First-principles data

CsKLiBr3 [Cmcm] by r²SCAN+rVV10 → K NQCC (absolute value) 1.22 MHz, highest zero-field quadrupole resonance frequency of the K nuclei 0.635 MHz, lithium electric field gradient (Vzz) -0.081 ×10²¹ V/m², quadrupole asymmetry parameter for lithium 0.02, Li NQCC (absolute value) 0.078 MHz, highest zero-field quadrupole resonance frequency of the Li nuclei 0.039 MHz
Ta2NiS6 [C2/m] by r²SCAN+rVV10 → Ta NQCC (absolute value) 1091 MHz, highest zero-field quadrupole resonance frequency of the Ta nuclei 227 MHz
La2MgPd3As4 [P-4m2] by DFT-r2SCAN → Mg NQCC (absolute value) 0.276 MHz, highest zero-field quadrupole resonance frequency of the Mg nuclei 0.083 MHz
RbLiInI3 [P21/m] by r²SCAN+rVV10 → Li NQCC (absolute value) 0.035 MHz, highest zero-field quadrupole resonance frequency of the Li nuclei 0.020 MHz, indium electric field gradient (Vzz) -3.67 ×10²¹ V/m², quadrupole asymmetry parameter for indium 0.23, In NQCC (absolute value) 68.5 MHz, highest zero-field quadrupole resonance frequency of the In nuclei 11.4 MHz
Rb2CuClF3 [Aea2] by r²SCAN+U → Cl NQCC (absolute value) 19.1 MHz, highest zero-field quadrupole resonance frequency of the Cl nuclei 9.60 MHz
Sc2Cu2Sn [P4/mbm] by DFT-r2SCAN → Cu NQCC (absolute value) 16.2 MHz, highest zero-field quadrupole resonance frequency of the Cu nuclei 8.37 MHz, tin electric field gradient (Vzz) 10.4 ×10²¹ V/m², quadrupole asymmetry parameter for tin 0.00
CrPd14Ga [P4/mmm] by DFT-r2SCAN → Ga NQCC (absolute value) 4.34 MHz, highest zero-field quadrupole resonance frequency of the Ga nuclei 2.17 MHz
RbBe2CrF8 [R-3] by r²SCAN+U → Be NQCC (absolute value) 0.534 MHz, highest zero-field quadrupole resonance frequency of the Be nuclei 0.267 MHz, chromium electric field gradient (Vzz) -0.48 ×10²¹ V/m², quadrupole asymmetry parameter for chromium 0.00, Cr NQCC (absolute value) 1.73 MHz, highest zero-field quadrupole resonance frequency of the Cr nuclei 0.864 MHz